{"formula": "beta-NiUO4", "case": "neutral O vacancy (next to 1 Ni and 2 U), 24-atom supercell, elemental reference states", "xc": "DFT (r2SCAN)", "remark": "doubtful", "energy of formation [eV]": 4.17}
{"formula": "TaCr2", "sg": "Fd-3m", "case": "Nb substituting for Cr, 1 in 16", "xc": "r²SCAN-L", "density of states N(E) averaged over approximately EF ± 0.4 eV [states/eV per atom]": 0.961}
{"formula": "GaZr4Si", "sg": "No. 97", "xc": "hybrid DFT (HSE06)", "density of states N(E) averaged over approximately EF ± 0.4 eV [states/eV per atom]": 0.607, "Voigt–Reuss–Hill shear modulus [GPa]": 82.85, "Hill Young's modulus EH [GPa]": 202.6, "C11 [GPa]": 205.9, "C12 [GPa]": 65.55, "C13 [GPa]": 79.20}
{"formula": "ordered Cs0.5K0.5IO3", "sg": "No. 6", "xc": "SevenNet-0 (machine-learned potential)", "E_f [eV per atom]": -1.03}
{"formula": "MoWNbSe6", "sg": "No. 8", "case": "nanosheet, 1 monolayer", "xc": "OFR2", "remark": "doubtful: it includes the strain energy of another functional's geometry", "E_f [eV per atom]": -0.73}
{"formula": "Sn3CdTe4(110) surface", "sg": "No. 123", "case": "d_slab = 6.2 Å", "xc": "DFT (r2SCAN)", "surface energy σ [J/m²]": 0.15}
{"formula": "2H-CuYO2", "case": "Ta-on-Y substitution, 12.5% Ta-doped", "xc": "DFT-PBEsol", "remark": "doubtful", "total spin moment ms of the cell [Bohr magnetons]": 0.125, "highest spin moment of any atom [Bohr magnetons]": 0.114}
{"formula": "GaNi2Mg", "sg": "No. 123", "xc": "r²SCAN+rVV10", "density of states N(E) averaged over approximately EF ± 0.2 eV [states/eV per atom]": 0.547, "mean Fermi velocity ⟨vF⟩ [10⁵ m/s]": 4.939}
{"formula": "Sc2ZrAl6", "sg": "P6/mmm", "case": "(10-10) surface, 6.6 Å film", "xc": "SG4", "work function φ [eV]": 4.18}
{"formula": "AlCa2GeAs", "sg": "No. 2", "case": "Si-on-As substitution, 1 in every 6 substituted", "xc": "DFT (LDA)", "calculated energy separation between the highest filled and lowest empty states [eV]": 0.000}
{"formula": "Pt3CoPd4Fe", "sg": "No. 8", "xc": "EAM (force field)", "Voigt–Reuss–Hill shear modulus [GPa]": 67.88, "Hill Young's modulus EH [GPa]": 186.1, "highest zone-center phonon frequency of the computed cell [cm-1]": 231.5, "energy of mixing ΔE_mix (reference states: FePd4Pt4 and FePd4Co4, both in space group C2/m) [meV per atom]": -14.21, "Poisson's ratio νH in the Hill approximation": 0.370, "polycrystalline longitudinal sound velocity [km s⁻¹]": 4.713}
{"formula": "Al2Y6C", "case": "(111)-oriented slab, approximately 11 Å thick, indexed in the ordered unit cell, with Sn on the outermost Al sites", "xc": "hybrid DFT (HSE06)", "work function φ [eV]": 3.47}